Calculated properties

wurtzite cadmium(II) telluride (P63mc, #186), (11-20) surface, 11.7 Å film by GGA-PBE -> avg. NN distance r_NN 2.812 Å, height difference between the highest and lowest nuclei in the film 9.683 Å, min. internuclear distance 2.773 Å
InAl2NP2 (P3m1), (11-20) surface, 5.6 Å film by GGA-PBE -> avg. NN distance r_NN 2.179 Å, height difference between the highest and lowest nuclei in the film 4.727 Å, min. internuclear distance 1.868 Å
HfGeO4 (hafnium germanate) (Cmmm, #65), (100) surface, 9.8 Å film by GGA-PBE -> avg. NN distance r_NN 1.922 Å, height difference between the highest and lowest nuclei in the film 9.192 Å, min. internuclear distance 1.815 Å
SnPtS4 (C2/m), sheet, 3 layers by rev-vdW-DF2 -> avg. NN distance r_NN 2.436 Å, thickness between the outermost atoms 13.96 Å, mean interlayer spacing ⟨d⟩ 5.566 Å
ordered PtSe1.5Te0.5 (P3m1, #156), two-dimensional structure, 1 layer by PBE+D3(BJ) -> avg. NN distance r_NN 2.563 Å, thickness between the outermost atoms 7.692 Å, cell length a 3.814 Å
Pd (palladium), slab model of the (10-10) surface, about 9 Å thick, with Cu for the outermost Pd by GGA-PBEsol -> avg. NN distance r_NN 2.521 Å, thickness between the outermost atoms 6.618 Å, nearest-neighbour separation between a substitutional atom and the host film 2.521 Å
MgNi2Sn (Fm-3m, #225), (110) surface, 8.7 Å film by GGA-PBE -> avg. NN distance r_NN 2.603 Å, height difference between the highest and lowest nuclei in the film 6.933 Å, min. internuclear distance 2.531 Å
Cd3SSe2 (P-3m1), (11-20) surface, 5.9 Å film by GGA-PBEsol -> avg. NN distance r_NN 2.713 Å, height difference between the highest and lowest nuclei in the film 3.980 Å, min. internuclear distance 2.642 Å
TiSi (titanium monosilicide) (Fm-3m, #225), (110) surface, 10.7 Å film by GGA-PBEsol -> avg. NN distance r_NN 2.492 Å, height difference between the highest and lowest nuclei in the film 9.350 Å, min. internuclear distance 2.434 Å
Al6C3SeS2 (P31m, #157), (10-10) surface, 10.4 Å film by GGA-PBEsol -> avg. NN distance r_NN 2.016 Å, height difference between the highest and lowest nuclei in the film 9.221 Å, min. internuclear distance 1.835 Å
CoV2Se4 (C2/m, #12), (010) surface, 5.0 Å film by GGA-PBEsol -> avg. NN distance r_NN 2.324 Å, height difference between the highest and lowest nuclei in the film 3.969 Å, min. internuclear distance 2.217 Å
MgZnBr4 (C2/m), sheet, 2 layers by PBE+D3(BJ) -> avg. NN distance r_NN 2.641 Å, thickness between the outermost atoms 9.331 Å, mean interlayer spacing ⟨d⟩ 6.301 Å
δ′-niobium mononitride, (10-10) surface, 10.3 Å film by GGA-PBE -> avg. NN distance r_NN 2.172 Å, height difference between the highest and lowest nuclei in the film 9.084 Å, min. internuclear distance 2.136 Å
thortveitite-type lutetium disilicate, (110) surface, 10.6 Å film by GGA-PBEsol -> avg. NN distance r_NN 1.737 Å, height difference between the highest and lowest nuclei in the film 9.577 Å, min. internuclear distance 1.628 Å
AlInO3 (P63/mmc), (10-10) surface, 5.7 Å film by r²SCAN -> avg. NN distance r_NN 1.889 Å, height difference between the highest and lowest nuclei in the film 4.638 Å, min. internuclear distance 1.743 Å
GeSb2Se4 (R-3m), (11-20) surface, 3.9 Å film by GGA-PBEsol -> avg. NN distance r_NN 2.510 Å, height difference between the highest and lowest nuclei in the film 2.629 Å, min. internuclear distance 2.417 Å